Computed values

DFT (r2SCAN) gives MgSrO2(001) surface (space group Pnma) a surface energy per unit area of 1.20 J m-2.
DFT (r2SCAN) predicts that InCdON(010) surface (space group Pca21) has a surface energy per unit area of 0.88 J m-2.
DFT (r2SCAN) gives the (112) surface of LaCu2Ge2 (space group I4/mmm) a surface energy per unit area of 1.21 J m-2.
r2SCAN+rVV10 predicts that Sc10Ge3Sb3(10-12) surface (space group P-62m) has a surface energy per unit area of 1.32 J m-2.